Calculated properties

Si-Si cleavage reaction between F⁻(aq) and the Si(SiH3)F2-SiH3 cluster model of silicon, 1 further explicit water, etchant at 1 mol/L, associative path; ωB97M-V/SMD//B3LYP-D4 (remark: this method missed its lab check; with so few waters the separated reactants lie too high, so the etchant seems too reactive); electronic energy of the reactant complex relative to the isolated reactants: -10.7 kJ mol⁻¹; relative electronic energy of the first intermediate (adduct, separated reactants = 0): -101.0 kJ mol⁻¹; E_el(INT2, bond cleaved, new group on the center) − E_el(separated reactants): -31.6 kJ mol⁻¹; electronic energy ΔE of the product complex referenced to the free reactants: -214.6 kJ mol⁻¹
acidic hydrolysis of the Si-Si bond of SiH2(OH)-SiH3 (Si cluster model) by H3O⁺(aq), microsolvated by 3 additional H2O, c(etchant) = 1 mol/L, direct path without an adduct; ωB97M-V/SMD//B3LYP-D4 (remark: this method missed its lab check; probably too high, as the hydronium must stay beside the bond); electronic energy of the reactant complex relative to the isolated reactants: -30.5 kJ mol⁻¹; electronic energy of the transition state relative to the separated reactants (Si-O forms, Si-Si breaks and 3 H transfers): 89.1 kJ/mol; electronic energy ΔE of the product complex referenced to the free reactants: -120.0 kJ mol⁻¹
aqueous cleavage of the Si-C bond of SiF3-CH2OH (a cluster model of a low-k film, as made or after a plasma) by acid hydrolysis with H3O⁺, associative pathway, 3 additional explicit waters, etchant concentration 1 mol/L; ωB97M-V/SMD//B3LYP-D4 (remark: this method missed its lab check; probably too high, as the hydronium must stay beside the bond); electronic energy of the reactant complex relative to the isolated reactants: -32.6 kJ mol⁻¹; electronic energy of TS1 (Si–O bond formation and 2 H transfers) relative to the separated reactants: 4.5 kJ mol⁻¹; adduct-intermediate electronic energy measured from the reactants at infinite separation: -28.1 kJ mol⁻¹; electronic energy of the second transition state relative to the separated reactants (Si-O forms, Si-C breaks and H transfer): 100.3 kJ/mol; electronic energy ΔE of the product complex referenced to the free reactants: -135.3 kJ mol⁻¹
HF2⁻ attack on a Si(OH)3-Ge(SiH3)3 cluster representing SiGe with Si–Ge bond rupture in aqueous medium, associative pathway, 3 additional explicit waters, etchant concentration 1 mol/L; ωB97M-V/SMD//B3LYP-D4 (remark: this method missed its lab check); electronic energy of the reactant complex relative to the isolated reactants: -59.2 kJ mol⁻¹; electronic energy ΔE of transition state 1 (hydrogen transfer and Si–F bond formation) referenced to the free reactants: -22.0 kJ mol⁻¹; relative electronic energy of the first intermediate (adduct, separated reactants = 0): -50.0 kJ mol⁻¹; E_el(TS2, Si–Ge cleavage) − E_el(separated reactants): -45.4 kJ mol⁻¹; E_el(INT2, bond cleaved, new group on the center) − E_el(separated reactants): -83.3 kJ mol⁻¹; TS3 electronic energy (H transfer, vs. free reactants): -43.9 kJ mol⁻¹
OH⁻ attack on a SiF3-OSi(OH)3 cluster representing SiO2 with Si–O bond rupture in aqueous medium, 1 further explicit water, etchant at 1 mol/L, associative path; ωB97M-V/SMD//B3LYP-D4 (remark: this method missed its lab check; with so few waters the separated reactants lie too high, so the etchant seems too reactive); electronic energy of the reactant complex relative to the isolated reactants: -103.3 kJ mol⁻¹; electronic energy ΔE of transition state 1 (hydrogen transfer and Si–O bond formation) referenced to the free reactants: -94.8 kJ mol⁻¹; relative electronic energy of the first intermediate (adduct, separated reactants = 0): -185.0 kJ mol⁻¹; electronic energy of transition state 2, where the silicon–oxygen bond forms, relative to infinitely separated reactants: -144.1 kJ mol⁻¹; ΔE_el(separated reactants → adduct IM2): -152.4 kJ mol⁻¹; electronic energy change from the separated reactants to the third transition state, in which the Si–O bond is cleaved and H is transferred: -92.0 kJ mol⁻¹
aqueous H2O2/HF oxidation of the corner SiF-Si bond on an H-terminated Si10 cage representing Si(111), stepwise oxidation by 1 molar preassociated etchant with 3 added explicit waters; ωB97M-V/SMD//B3LYP-D4 (remark: this method missed its lab check); electronic energy of the reactant complex relative to the isolated reactants: -22.3 kJ mol⁻¹; electronic energy ΔE of transition state 1 (hydrogen transfer and Si–O bond formation) referenced to the free reactants: 22.2 kJ mol⁻¹; ΔE_el of the second saddle point vs. separated reactants, Si-O forms, Si-Si breaks, O-O breaks and H transfer: 26.9 kJ mol⁻¹; electronic energy ΔE of the product complex referenced to the free reactants: -532.5 kJ mol⁻¹
Ti-O bond breaking by HCl(aq) in TiO2 modeled as a TiF3-OTi(OH)3 cluster, 3 additional explicit water molecules, 1 M preassociated etchant, incoming ligand binds to the metal first; ωB97M-V/SMD//B3LYP-D4 (remark: this method missed its lab check; includes the metal's uptake of water; the metal may hold too few waters; forms with a further bridge, which can be much lower, were left out); electronic energy of the reactant complex relative to the isolated reactants: -127.0 kJ mol⁻¹; electronic energy of the Ti–Cl bond-forming first transition state with respect to the separated reactants: -110.1 kJ mol⁻¹; first-intermediate electronic energy (after the metal binds a new group other than water, before bond cleavage) referenced to the reactants at infinite separation: -137.3 kJ mol⁻¹; electronic energy of the third transition state (Ti–O bond breaking) with respect to the separated reactants: -72.3 kJ mol⁻¹
the aqueous cleavage of the Si-Ge bond of Si(GeH3)2(OH)-GeH3 (a cluster model of SiGe) by water (helped by H3PO4), 3 further explicit waters, etchant at 1 mol/L, direct path with no adduct; ωB97M-V/SMD//B3LYP-D4 (remark: this method missed its lab check); electronic energy of the reactant complex relative to the isolated reactants: -53.3 kJ mol⁻¹; electronic energy of the first transition state relative to the separated reactants (Si-O forms, Si-Ge breaks and H transfer): 33.2 kJ/mol; electronic energy ΔE of the intermediate (scissile bond broken, incoming group attached to the center) with respect to the free reactants: 24.5 kJ mol⁻¹; relative electronic energy of TS2 (2 H transfers, separated reactants as zero): 40.4 kJ mol⁻¹; electronic energy ΔE of the product complex referenced to the free reactants: -104.6 kJ mol⁻¹
Ge-N bond-breaking reaction in wet etching of an oxidized germanium nitride surface (modeled as the cluster GeF3-NH2) by aqueous HF2⁻, associative pathway, 3 additional explicit waters, etchant concentration 1 mol/L; ωB97M-V/SMD//B3LYP-D4 (remark: this method missed its lab check); electronic energy of the reactant complex relative to the isolated reactants: -29.7 kJ mol⁻¹; relative electronic energy of the first intermediate (adduct, separated reactants = 0): -81.1 kJ mol⁻¹; relative electronic energy of TS2 (2 H transfers, separated reactants as zero): -71.0 kJ mol⁻¹; ΔE_el(separated reactants → adduct IM2): -89.3 kJ mol⁻¹; relative electronic energy of TS3 (transfer of 3 H, separated reactants = 0): -77.0 kJ mol⁻¹; third-intermediate (adduct) electronic energy relative to the reactants at infinite separation: -119.5 kJ mol⁻¹
attack of H3PO4(aq) that breaks the Si–N bond of SiF3-NHSiH3 (a cluster representing silicon nitride), 1 further explicit water, etchant at 1 mol/L, associative path; ωB97M-V/SMD//B3LYP-D4 (remark: this method missed its lab check); electronic energy of the reactant complex relative to the isolated reactants: -29.3 kJ mol⁻¹; electronic energy of the Si–O bond-forming first transition state with respect to the separated reactants: -30.8 kJ mol⁻¹; relative electronic energy of the first intermediate (adduct, separated reactants = 0): -51.8 kJ mol⁻¹; electronic energy of TS2 (H transfer) relative to the separated reactants: -37.9 kJ mol⁻¹; ΔE_el(separated reactants → adduct IM2): -77.8 kJ mol⁻¹; electronic energy of the third transition state (formation of the Si–O bond) with respect to the isolated reactants: -70.1 kJ mol⁻¹
Si(SiH3)2(OH)-H + H2O2 + F⁻ reaction in water oxidizing the Si-H bond (silicon cluster model), stepwise oxidation by 1 molar preassociated etchant with 3 added explicit waters; ωB97M-V/SMD//B3LYP-D4 (remark: this method missed its lab check); electronic energy of the reactant complex relative to the isolated reactants: -40.9 kJ mol⁻¹; electronic energy ΔE of transition state 1 (hydrogen transfer and Si–O bond formation) referenced to the free reactants: 2.0 kJ mol⁻¹; adduct-intermediate electronic energy measured from the reactants at infinite separation: -2.2 kJ mol⁻¹; electronic energy of the second transition state relative to the separated reactants, H-O forms, Si-H breaks, O-O breaks and H transfer: 51.2 kJ mol⁻¹; electronic energy ΔE of the product complex referenced to the free reactants: -483.9 kJ mol⁻¹
aqueous cleavage of the Si-N bond of SiCl(OH)2-NHSiH3 (a cluster model of nitride with leftover Cl) by two HF, 1 M pre-complexed etchant, +3 explicit H2O, associative route; ωB97M-V/SMD//B3LYP-D4 (remark: this method missed its lab check); electronic energy of the reactant complex relative to the isolated reactants: -34.9 kJ mol⁻¹; electronic energy of TS1 (Si–F bond formation and 2 H transfers) relative to the separated reactants: -22.4 kJ mol⁻¹; relative electronic energy of the first intermediate (adduct, separated reactants = 0): -61.4 kJ mol⁻¹; electronic energy of TS2 (H transfer) relative to the separated reactants: -47.4 kJ mol⁻¹; ΔE_el(separated reactants → adduct IM2): -90.7 kJ mol⁻¹; electronic energy of the third transition state (Si–N bond breaking) with respect to the separated reactants: -63.4 kJ mol⁻¹
Si–N bond cleavage in water of the SiON model cluster Si(OSiH3)3–NHSiH3 by F⁻ accompanied by NH4⁺, 1 M pre-complexed etchant, +3 explicit H2O, associative route; ωB97M-V/SMD//B3LYP-D4 (remark: this method missed its lab check); electronic energy of the reactant complex relative to the isolated reactants: -35.0 kJ mol⁻¹; electronic energy of the Si–F bond-forming first transition state with respect to the separated reactants: -38.0 kJ mol⁻¹; relative electronic energy of the first intermediate (adduct, separated reactants = 0): -62.3 kJ mol⁻¹; electronic energy of TS2 (H transfer) relative to the separated reactants: -18.9 kJ mol⁻¹; ΔE_el(separated reactants → adduct IM2): -46.7 kJ mol⁻¹; electronic energy of the third transition state (Si–N bond breaking) with respect to the separated reactants: -19.8 kJ mol⁻¹
acidic Si–O hydrolysis (cluster: SiF3-OSi(OH)3, model for: SiO2, etchant: aq. H3O⁺), associative pathway, 6 additional explicit waters, etchant concentration 1 mol/L; ωB97M-V/SMD//B3LYP-D4 (remark: this method missed its lab check; probably too high, as the hydronium must stay beside the bond); electronic energy of the reactant complex relative to the isolated reactants: -51.5 kJ mol⁻¹; relative electronic energy of the first intermediate (adduct, separated reactants = 0): -65.1 kJ mol⁻¹; electronic energy of TS2 (H transfer) relative to the separated reactants: -23.2 kJ mol⁻¹; ΔE_el(separated reactants → adduct IM2): -33.5 kJ mol⁻¹; electronic energy of the third transition state (Si–O bond breaking) with respect to the separated reactants: -27.1 kJ mol⁻¹; electronic energy ΔE of the product complex referenced to the free reactants: -47.7 kJ mol⁻¹